Calculated properties

[vdW-DF3-opt2] 2H-MoTe2, +1.5% biaxial strain in the (11-20) plane (remark: doubtful): CBM effective mass = 0.54 m0
[r2SCAN meta-GGA] SnLa2SrO6 [R-3]: CBM effective mass = 0.52 m0
[vdW-DF-cx] CaRbCl3 [P4/mbm], on the lattice of RbSrCl3: CBM effective mass = 0.44 m0
[HLE16] Na4TeO5 [I4], +1% biaxial strain in the (110) plane, other dimensions held: CBM effective mass = 0.97 m0
[rVV10] C4H4N8 [P21/c], at 0.5 GPa: CBM effective mass = 1.60 m0
[MS-PBEl] Nb2SrBa3O9 [P-3m1], +2.4% uniaxial strain along [11-20], other dimensions held (remark: doubtful: the result may have an error that comes from the set-up or the analysis): CBM effective mass = 0.93 m0
[HLE16] NbScO4 [Cmmm], -1.6% uniaxial strain along [100]: CBM effective mass = 0.98 m0
[DFT (PBEsol)] LaAsO4 [I41/a]: CBM effective mass = 0.58 m0
[DFT-LDA] ZrSi5C6 [P-4m2]: CBM effective mass = 0.83 m0
[DFT (PBEsol)] Cu2PbGeO4 [I222]: CBM effective mass = 1.17 m0
[BEEF-vdW] SnZnS3 [R-3]: CBM effective mass = 0.16 m0
[r2SCAN meta-GGA] CsCl-type SrS, at 3 GPa: CBM effective mass = 0.36 m0
[optB88-vdW] GaTlF6 [R-3], +1.5% biaxial strain in the (0001) plane: CBM effective mass = 0.63 m0
[TASK] Sn2HfS4Se2 [P-3m1]: CBM effective mass = 0.47 m0
[DFT (PBEsol)] MgBaSbH [P4/nmm]: CBM effective mass = 0.43 m0
[SCAN] Mo2MgCaN6 [P1], -1% biaxial strain in the (010) plane: CBM effective mass = 0.82 m0
[DFT (PBEsol)] Cu2SiSe3 [P21/c], -1.5% biaxial strain in the (001) plane: CBM effective mass = 0.11 m0
[TPSS] B2 MgO, at 16 GPa: CBM effective mass = 0.31 m0
[r²SCAN+D3(BJ)-ATM] C2N2O6S2 [C2/c], at 1.5 GPa: CBM effective mass = 3.50 m0
[DFT (PBEsol)] Al7NP3As3 [R3m], on the lattice of Ga7NP3As3 (remark: doubtful: the gap is so narrow that the bands may be inverted): CBM effective mass = 0.18 m0
[r²SCAN+D3(BJ)] Be2Cl3I [Cm]: CBM effective mass = 0.66 m0
[GLLB-SC] Hg2Zn3MgS2Se4 [Cm]: CBM effective mass = 0.12 m0
[DFT (PBEsol)] RbCsBr2I4 [R-3m]: CBM effective mass = 0.73 m0
[mBJ] 8H-SiC [P63mc], -2.4% biaxial strain in the (11-20) plane: CBM effective mass = 0.42 m0; vs experiment: unstrained SiC (phase not stated): electron mass = 0.6 m_e